DFT results

Crystal; System; Theory; Remark; Result
non-crystalline In–Ga–Zn oxide with [In]:[Ga]:[Zn] = 3:2:1; "O atom (bonded to 2 In, 1 Ga and 1 Zn; 3.06 Å from the defect) at an O vacancy holding one H (charge -1; as H on metal; the missing O was bonded to 2 In and 2 Ga; nearest metals Ga at 1.6 Å, Ga at 1.7 Å, In at 2.5 Å, In at 2.9 Å and In at 3.5 Å)"; r²SCAN; "such values missed their lab check; a learned potential made the glass; metals trap two of the electrons, and in HSE06 such forms are almost never as stable as charge +1; includes a lasting rearrangement of the glass"; "oxygen-17 quadrupolar coupling C_Q -2.64 MHz; EFG asymmetry parameter η 0.43"
non-crystalline In–Ga–Zn oxide with [In]:[Ga]:[Zn] = 4:1:1; "O atom (neighbours Ga at 1.91 Å (which has 3 O), Zn at 2.06 Å (4 O), In at 2.11 Å (5 O), In at 2.34 Å (6 O); 3.21 Å from the defect) at interstitial H (charge -1; as H on metal; nearest metals Ga at 1.6 Å, Zn at 1.8 Å, In at 2.5 Å, Zn at 2.7 Å and Ga at 3.1 Å)"; LAK on r2SCAN geometries; "such values missed their lab check; a learned potential made the glass; usually not the lowest form at this charge; includes a lasting rearrangement of the glass"; "oxygen-17 quadrupolar coupling C_Q 2.34 MHz; EFG asymmetry parameter η 0.85"
non-crystalline In–Ga–Zn oxide with [In]:[Ga]:[Zn] = 1:2:1; O atom (bonded to 3 Ga at 1.82 to 1.98 Å), defect-free, quenched sample 8; r2SCAN with semicore states; "such values missed their lab check; a learned potential made the glass"; oxygen-17 quadrupolar coupling C_Q -2.77 MHz
In-Zn-O in the amorphous phase (In:Zn at. ratio 2:1); "O atom (bonded to 3 In and 1 Zn; 2.84 Å from the defect) at interstitial H (charge -1; as H on metal; nearest metals In at 1.9 Å, In at 2.0 Å, Zn at 2.9 Å, In at 3.1 Å and In at 3.1 Å)"; LAK on r2SCAN geometries; "such values missed their lab check; a learned potential made the glass; usually not the lowest form at this charge"; oxygen-17 quadrupolar coupling C_Q -3.06 MHz